Simulation summary

Q: What does r2SCAN+rVV10 give for cubic rocksalt (B1) GaN with beryllium and titanium substituting 16.7% and 16.7% of the cations, respectively (cell and ions relaxed to zero stress, single Ga32Be8Ti8N48 SQS cell)?
A: The mean qB(Ga) is 1.75 e, the mean qB(Ti) is 2.10 e, the mean qB(Be) is 1.73 e and the mean qB(N) is -1.81 e.

Q: What does r2SCAN+rVV10 give for In-doped layered hexagonal GaN (8.33% of cation sites, layers held flat) (Ga44In4N48 SQS supercell, one configuration, coherent with wurtzite (0001) at +2% biaxial strain)?
A: The mean qB(Ga) is 1.70 e, the mean qB(In) is 1.65 e and the mean qB(N) is -1.70 e.

Task: estimate the r2SCAN+rVV10 result for zinc blende GaN co-doped with 16.7% Mg and 8.33% Ta on the cation sites (cell and ions relaxed to zero stress, single Ga36Mg8Ta4N48 SQS cell).
Answer: mean qB(Ga) 1.64 e, mean qB(Ta) 2.48 e, mean qB(Mg) 1.69 e and mean qB(N) -1.71 e

Task: estimate the r2SCAN+rVV10 result for planar-constrained hexagonal h-GaN with 16.7% of the cations replaced by Ca and 16.7% by Zr (Ga32Ca8Zr8N48 SQS supercell, one configuration, coherent with wurtzite (0001) at +2% biaxial strain).
Answer: mean qB(Ga) 1.65 e, mean qB(Ca) 1.42 e, mean qB(Zr) 2.30 e and mean qB(N) -1.72 e

Q: What does r2SCAN+rVV10 give for planar-constrained hexagonal h-GaN with 8.33% of the cations replaced by Mg and 8.33% by Zr (Ga40Mg4Zr4N48 SQS supercell, one configuration, coherent with wurtzite (0001) at 0% biaxial strain)?
A: The mean qB(Ga) is 1.69 e, the mean qB(Mg) is 1.70 e, the mean qB(Zr) is 2.32 e and the mean qB(N) is -1.74 e.

Task: estimate the r2SCAN+rVV10 result for tetragonal P42/nmc Hf0.5Zr0.5O2 with Ga substituting 12.5% of the cation sites and charge-compensating vacancies on 3.12% of the O sites (epitaxially strained to the (001) plane of the polar phase at -2% biaxial strain, in its own lowest-energy orientation, single Hf14Zr14Ga4O62 SQS) (remark: the tetragonal cell is distorted, and is tetragonal only on average).
Answer: mean qB(Ga) 1.99 e

Task: estimate the r2SCAN+rVV10 result for layered hexagonal (held flat) GaN with Lu on 33.3% of the cation sites (clamped to the wurtzite phase's (0001) plane at +1% biaxial strain, one quasi-random Ga32Lu16N48 cell).
Answer: mean qB(Ga) 1.65 e, mean qB(Lu) 1.94 e and mean qB(N) -1.75 e

Q: What does r2SCAN+rVV10 give for layered hexagonal (held flat) GaN with Ca on 8.33% of the cation sites and Ti on 8.33% of the cation sites (clamped to the wurtzite phase's (0001) plane at +2% biaxial strain, one quasi-random Ga40Ca4Ti4N48 cell)?
A: The mean qB(Ga) is 1.69 e, the mean qB(Ca) is 1.41 e, the mean qB(Ti) is 2.06 e and the mean qB(N) is -1.69 e.